Calculated properties

PBEsol on HSE06 geometries gives an Ag-for-Si substitution in zincblende Si<sub>0.5</sub>Ge<sub>0.5</sub> (an ordered alloy, charge -1, spin 1, about C3v symmetry, nucleus: Ge with 4 Si at 2.39 to 2.40 Å, 6.12 Å from the atom with the most spin, mean of 3 alike) (remark: the ground state is unsure) a net spin within the atom's Voronoi cell of 0.020 electrons.

DFT-r2SCAN gives interfacial Sn at coincident Ru(0001)/TaN(0001) (WC type, Ta-terminated) (substituting on the most compressed Ru site, one solute atom per 1.01 nm², matched at 16:13 surface cells, rotated by 13.9°, TaN strained by 2.2% and 2.2%) (remark: not checked against measurements; an idealized interface, with no sites tried inside the TaN) a segregation energy relative to a substitutional site in bulk Ru (negative = favorable segregation) of 0.27 eV.

DFT-r2SCAN predicts that a pair made of an Al-for-Si substitution and the N vacancy in β-silicon nitride [P6<sub>3</sub>/m] (N site with Si coordination number 3 and average bond distance 1.73 Å, supercell moment 0 μB for charge 0, 1 μB for charge -1) has a configuration-coordinate difference ΔQ between the q = 0 and q = -1 equilibrium geometries of 2.48 amu^½ Å and a maximum atomic displacement between charge states 0 and -1 of 0.31 Å.

rev-vdW-DF2 predicts that the band of the antisymmetric C-H stretch of CH3 bonded to C (2 modes per cell) at the reacting site after the step (O)2Hf(NEtMe)2* + H2O → (O)2Hf(NEtMe)(OH)* + HNEtMe (earlier: Hf(NEtMe)4 binds at O-H and loses NEtMe as HNEtMe, then the grafted group loses NEtMe as HNEtMe to another O-H) on amorphous SiO<sub>2</sub> with 4.1 OH/nm² (1.5 nm² surface cell) (remark: such values missed their lab check in r2SCAN+rVV10; one small patch, and a learned potential made the glass; the product may have lower forms) has an intensity-weighted mean harmonic frequency of 3014 1/cm.

rev-vdW-DF2 predicts that BH<sub>2</sub>OC(CF<sub>3</sub>)(CHC(CF<sub>3</sub>)(O))* → BHOC(CF<sub>3</sub>)(CHC(CF<sub>3</sub>)(O))* + H* on Cu(111) (remark: this method missed its lab check; a lower, chelated state may have been missed) has an activation barrier relative to the adsorbed reactant of 0.44 eV.

r2SCAN on HSE06 geometries predicts that a pair made of a Mg-for-Zr substitution and a Ta-for-Zr substitution in monoclinic zirconia [P2<sub>1</sub>/c] (charge 0, spin 1/2, about C1 symmetry, nucleus: Zr with 7 O at 2.03 to 2.27 Å, 2.2 Å from the atom with the most spin) (remark: this charge is never the stable one; the isotropic part is numerically unsure by about 3 MHz; the isotropic part lacks core polarization; in a test radical the isotropic part was over 25% off the all-electron value) has an a<sub>iso</sub>(⁹¹Zr) of 10.8 MHz.

r2SCAN-D4/SMD//B3LYP-D4 predicts that the aqueous cleavage of the Si-Ge bond of Si(OH)3-GeH3 (a cluster model of SiGe) by water (helped by NH3) (3 further explicit waters, etchant at 1 mol/L, associative path) (remark: this method missed its lab check; ωB97M-V's barriers for Ge and SiGe are far above those from measured etch rates) has a ΔG‡ at 25 °C (maximum rise in G from the reactants or any prior minimum) of 57.0 kJ/mol and a log10 of the Eyring rate constant per bond (s⁻¹) at 25 °C and 1 M etchant of 2.8.

RPBE on r2SCAN+rVV10 geometries predicts that a RuAl(110)/Pca2_1-Hf<sub>0.5</sub>Zr<sub>0.5</sub>O<sub>2</sub>(001)/RuAl(110) heterostructure under short-circuit boundary conditions (8 cation planes thick, ordered alloy, CsCl-type RuAl strained to fit the film, abrupt single-domain model, polarization counted from cubic fluorite, with 1/2 O removed and 1/2 N added for each outermost cation at its top interface, polarized toward the top interface) (remark: not checked against measurements) has a top-interface CBO shift from the stoichiometric-interface value of -0.03 eV.

RPBE//r2SCAN+rVV10 gives the removal of one surface atom as CO2(g) on diamond(100)-(2×1), with one H on each dimer atom, after adsorbing 7.9 O per nm² (1.01 nm² supercell) (remark: not checked against measurements; an upper bound) a lowest-energy removal cost among the sites examined, any ligands taken off the surface of 1.17 eV.

DFT-PBEsol gives (In, Cl) co-doped anatase TiO<sub>2</sub> (1 In_Ti + 1 Cl_O in 16 f.u.) (minimum-energy configuration among those sampled, fully optimized, Pm symmetry, axes as in undistorted anatase, ordered a ≤ b) (remark: not checked against measurements; includes local shifts around the defects) an average a-axis polar displacement of titanium atoms of 0.045 Å, a mean polar displacement Δ_Ti along b of 0.000 Å and an average polar shift of Ti in the c direction of 0.004 Å.

r2SCAN+rVV10 gives CF<sub>2</sub> on the fluorinated anatase TiO<sub>2</sub>(001) surface (terminal F, 4.7 per nm²) (non-dissociative adsorption, θ = 0.78 nm⁻²) (remark: distant slab atoms move, so it may depend on the cell's size; the real surface's reconstruction is left out; at best metastable, as a reacted form is lower in r2SCAN+rVV10) a slab deformation energy of 1.69 eV, a ΔE<sub>def</sub> of the adsorbate of 0.12 eV, an interaction term of the adsorption energy, with adsorbate and surface in their deformed geometries of -3.12 eV, a nonlocal dispersion component of E<sub>ads</sub> of -0.24 eV, a ΔZPE of adsorption of 0.11 eV and a highest-frequency harmonic mode of the adsorbate of 1148 1/cm.

HSE06 on r2SCAN geometries predicts that brittle cleavage parallel to the (100) crystallographic plane of cubic potassium tantalate (KTaO<sub>3</sub>) [Pm-3m] (cubic perovskite phase, separation between atomic layers spaced 2.00 Å, K/O outer layer on one fracture face and Ta/O outer layer on the other) (remark: not checked against measurements; may depend on the slab's thickness) has a relaxed W<sub>sep</sub> (1×1 cell, total for the two surfaces) of 2.31 J/m^2.

DFT-HSE06 predicts that a Co-for-Ga substitution in monoclinic IGZO (InGaZnO<sub>4</sub>) [P2/m] (Ga and Zn ordered in rows, charge -1, spin 3/2, about Cs symmetry, nucleus: In with 6 O at 2.15 to 2.22 Å, 3.6 Å from the atom with the most spin, mean of 2 alike) (remark: rough, as it's sensitive to the k-mesh; the isotropic part lacks core polarization) has a principal ¹¹⁵In hyperfine coupling constant of smallest magnitude of 4.15 MHz, a principal ¹¹⁵In hyperfine coupling constant of intermediate magnitude of 4.49 MHz and an A(¹¹⁵In) principal value (largest in magnitude) of 5.71 MHz.

DFT-r2SCAN predicts that a pair made of a C-for-Al substitution and a La-for-Al substitution in alpha-alumina (charge-state-specific ground-state geometry) (remark: not checked against measurements) has a (2+/+) defect level above the top of the valence band of 0.54 eV, a pressure coefficient of the energy separation from the VBM up to the (+2/+1) level of 4 meV/GPa and a pressure coefficient of the depth of the (+2/+1) charge transition level below the conduction band edge of 46 meV/GPa.

DFT-HSE06 gives N_O near the SiO<sub>2</sub>/GaN polar-face interfaces (a-SiO<sub>2</sub>/GaN(000-1) N-face, interface 2, 1.2 Å into the a-SiO<sub>2</sub>, site bonded to 2 Si) (remark: one site in one model; a metastable level; includes a wider rearrangement of the stack; not converged with the cell's size; this method missed its lab check; includes rebonding) a configuration-coordinate difference ΔQ between the +1 and 0 charge states of 11.7 amu^½ Å.

rev-vdW-DF2 gives the reaction 6 Al(C2H5)3(g) + 1/2 [ScI3]2(g) → Al3Sc(s) + 3 Al(C2H5)2I(g) + 6 C2H4(g) + 6 C2H6(g) (remark: this method missed its lab check, putting depositions too far uphill) an electronic contribution to the reaction energy of 0.50 eV, a reaction free energy at 200 °C with each gas at 1 bar of -4.68 eV, a reaction free energy at 300 °C with each gas at 1 bar of -5.70 eV and a reaction free energy at 400 °C with each gas at 1 bar of -6.68 eV.

DFT-r2SCAN gives Ta interstitial at the perfect screw (0°) dislocation in cubic silicon (Si) [Fd-3m] (Burgers vector 1/2⟨110⟩, line along ⟨110⟩, core structure: glide set, reconstructed with a double period, one defect per 15.4 Å of line) a nearest-neighbor distance of Ta at the dislocation core, charge state 0 of 2.46 Å, a Löwdin Q(Ta), core site, charge state 0 of 0.33 e, a local magnetic moment of Ta at the dislocation core, charge state 0 (Hirshfeld partitioning) of 0.39 μB, a core-centre distance of the minimum-energy site, charge 0 of 1.8 Å and an excess Voronoi cell volume in the defect-free core at its preferred segregation site (charge state 0) of 1.9 %.

LAK on r2SCAN geometries predicts that an O atom (neighbours Zn at 1.95 Å (which has 3 O), In at 2.10 Å (5 O), In at 2.28 Å (6 O), In at 2.32 Å (5 O); 2.02 Å from the defect) at an O vacancy holding one H (charge +1; as H on metal; the missing O was bonded to 2 In and 2 Zn; nearest metals Zn at 1.9 Å, Zn at 2.0 Å, In at 2.2 Å, In at 2.4 Å and Ga at 3.3 Å) in amorphous In-Ga-Zn-O (In:Ga:Zn = 5:1:3) (remark: such values missed their lab check; a learned potential made the glass) has a ¹⁷O quadrupole coupling C_Q (eQV_zz/h) of -2.56 MHz and an asymmetry η<sub>Q</sub> of the quadrupole coupling tensor of 0.01.

r2SCAN on r2SCAN+rVV10 geometries predicts that the adsorbed product of the step O-H* + O-Sn(NMe2)3* → (O)2Sn(NMe2)2* + HNMe2 (earlier: Sn(NMe2)4 binds at O-H and loses NMe2 as HNMe2) on surface-hydroxylated m-HfO<sub>2</sub>(-111) (2.3 OH_t and 2.3 OH_br per nm²) (θ = 0.76 nm⁻²) (remark: the product may have lower forms) has an adsorbate-induced vacuum level shift relative to the adsorbate-free surface of -0.65 eV.

r2SCAN+rVV10 predicts that the band of the antisymmetric C-H stretch of CH2 bonded to C and Ru (2 modes per cell) at the reacting site after the step Ru(dmbd)(CO)3 → Ru(dmbd)(CO)2* + CO* (dmbd = 2,3-dimethylbutadiene) on adsorbate-free Al(111) (1.1 nm² surface cell) (remark: such values missed their lab check in r2SCAN+rVV10; the product may have lower forms) has a lowest harmonic frequency in the band of 3163 1/cm and a maximum harmonic wavenumber among the band's modes of 3190 1/cm.

RPBE on rescaled rev-vdW-DF2 geometries predicts that outward diffusion of Cl at the Mo/Si-terminated tetragonal MoSi<sub>2</sub>(110) surface (1.9 Cl·nm⁻², most stable 2.15–4.3 Å subsurface site → most stable surface site) (remark: not checked against measurements; metastable, as a structure with a displaced host atom lies over 1 eV lower; a lower route may have been missed; the saddle leads to a state with a displaced host atom; not the effective barrier, as the route passes a lower minimum that would trap the atom) has a saddle-point energy relative to the initial site, ZPE not included of 0.28 eV.

HISS predicts that an ordinary Hf-O bond near the o-phase Hf<sub>0.5</sub>Zr<sub>0.5</sub>O<sub>2</sub>(100)/a-SiO<sub>2</sub> interface (0.2 Å into the orthorhombic Hf0.5Zr0.5O2 from interface 1, total charge 0, reaction: among the atoms of Hf-O + HF, a step that breaks Zr-O, Hf-O, Hf-O, Hf-O, Si-O and F-H and forms Zr-O, Hf-O, Hf-O, Si-F and O-H) (remark: one path at one site in one model; an end point may not be fully relaxed; the path dips below its end; not checked against measurements) has an energy of the final state relative to the initial state of 0.06 eV.

DFT-r2SCAN predicts that Fe at an interstitial site in cubic ordered ZnSe<sub>0.25</sub>S<sub>0.75</sub> [P-43m] (chemically ordered alloy) has a Bader charge on Fe for defect charge state q = +3 of 1.16 e, a Bader charge on Fe for defect charge state q = +2 of 0.98 e, a Bader charge on Fe for defect charge state q = +1 of 0.66 e and a Bader charge on Fe for defect charge state q = 0 of 0.41 e.

ωB97X-D3(BJ) gives the gas-phase abstraction Mo((CH3)3CN)2(N(CH3)2)2 + OH → Mo(CH3C(CH2)(CH3)N)((CH3)3CN)(N(CH3)2)2 + H2O an activation entropy at 298 K and 1 bar relative to the separated reactants on the doublet surface of -158.8 J/(mol K) and a ZPE correction to the doublet barrier height measured from the isolated reactants of -3.8 kJ/mol.

HISS gives V_O–N complex near the a-Al<sub>2</sub>O<sub>3</sub>/a-InGaZnO<sub>4</sub> interface (0.6 Å into the a-Al<sub>2</sub>O<sub>3</sub> from interface 1) (remark: one site in one model; the passivant doesn't stay bonded at the defect; includes a wider rearrangement of the stack; its depth differs with its charge; the same calculation in HSE06 missed its lab check) a +4/-1 trap level above the valence band edge of amorphous InGaZnO<sub>4</sub> of 2.47 eV.

ωB97X-D3(BJ) gives the product complex of the gas-phase protolysis Ir(acac)(CO)2 + (CH3)3CNH2 → Ir((CH3)3CNH)(CO)2 + Hacac (singlet; Hacac: acetylacetone (enol), acac: acetylacetonate) a H–O distance (bond formed in the reaction) of 1.02 Å and a Mayer bond order of the H–O bond formed in the reaction of 0.70.

r2SCAN on r2SCAN+rVV10 geometries gives a surface Co atom (bonded to 9 Co, and to 2 C and Mo of the adsorbate; 0.3 Å above the adsorbate-free surface's top heavy atom) beside intact adsorbed Mo(C6H6)2 on adsorbate-free Co(0001) (θ = 1.19 nm⁻²) (remark: partly dissociated, with a bond stretched by over 18%) a ground-state QTAIM charge of Co of 0.14 e, a Bader atomic charge q(Co) in the core-hole final state, hole charge counted of 0.03 e, an on-site spin magnetic moment μ<sub>s</sub> of Co (ground state, no core hole) of 1.79 μB and a spin moment on the cobalt atom in the core-hole final state of 0.42 μB.

r2SCAN-D4/SMD//B3LYP-D4 predicts that Ge-Ge bond cleavage in GeH<sub>2</sub>(GeH<sub>3</sub>)-GeH<sub>3</sub> (a cluster model of germanium) by HF<sub>2</sub>⁻ in aqueous solution (6 additional explicit water molecules, 1 M etchant, direct pathway without adduct formation) (remark: this method missed its lab check; the change with temperature is unreliable; rough, as its top isn't a saddle; ωB97M-V's barriers for Ge and SiGe are far above those from measured etch rates) has a log10 of the Eyring rate constant per bond (s⁻¹) at 80 °C and 1 M etchant of -11.3.

r2SCAN+rVV10 predicts that the etch step H(g) → H (on the site's neighbour Ge), with the surface's Ge-Ge parted (the first reaction of H• near the Ge-Ge back bond of (*Ge)2(*GeBr)GeBr) on (2×1) Ge(100) with one bromine atom chemisorbed on each atom of the surface dimers (cell area 1.28 nm²) has a dipole change Δμ per cell along the outward surface normal (adsorbed-product state minus starting surface) of -0.04 e Å.

r2SCAN+rVV10 predicts that a Mo atom (in F5Mo; bonded to 5 F, and to O of the surface) of reacted MoF6 (split into F5Mo (on O and Y) and F (on Y)) on clean Y<sub>2</sub>O<sub>3</sub>(111) (bixbyite, space group Ia-3) (θ = 0.52 nm⁻²) (remark: other products may be lower) has a minimum Mo–F bond length of 1.83 Å, a length of the longest molybdenum–fluorine bond of 1.94 Å, an adsorbate–substrate bond distance d(Mo–O) of 1.78 Å and a vertical distance above the highest heavy atom of the adsorbate-free surface of 2.1 Å.

r2SCAN with half a core hole predicts that an O atom (neighbours In at 2.06 Å (which has 5 O), In at 2.15 Å (6 O), In at 2.25 Å (5 O)) in amorphous In-Ga-Zn-O (In:Ga:Zn = 4:2:3) (quenched sample no. 6, free of defects, convolved with a 1 eV broadening function, energies calibrated on the observed peak of ZnO) (remark: such values missed their lab check; a learned potential made the glass) has a X-ray absorption onset E<sub>onset</sub> at the O K edge (0.25 Mb criterion) of 530.76 eV, a center of mass of the O K-edge XAS spectrum between 528 and 548 eV of 538.27 eV, a X-ray absorption peak energy E<sub>p</sub> (O K edge, 1st of 4 peaks) of 532.9 eV, an E<sub>peak</sub> (O K-edge XAS, 2nd of 4 peaks) of 536.1 eV, an O K-edge XAS peak energy E<sub>peak</sub> (3rd of 4) of 544.0 eV and a 4th peak energy in O K-XANES (of 4 peaks) of 546.9 eV.

DFT-HSE06 predicts that As on Al's site in GaAlSb2 [P-4m2] (an ordered alloy, with the pure elements as reservoirs) (remark: not checked against measurements) has a ΔH<sub>f</sub> (E<sub>F</sub> = E<sub>VBM</sub> + E<sub>g</sub>/2) of 1.93 eV, a q minimizing the formation energy E<sub>f</sub>(q) at E<sub>F</sub> = E<sub>g</sub>/2 above the VBM of 1 e, an E<sub>f</sub>(q = +2, E<sub>F</sub> = E<sub>VBM</sub>) of 1.16 eV, an E<sub>f</sub>(q = +1, E<sub>F</sub> = E<sub>VBM</sub>) of 1.38 eV and an E<sub>f</sub>(q = 0, E<sub>F</sub> = E<sub>VBM</sub>) of 1.99 eV.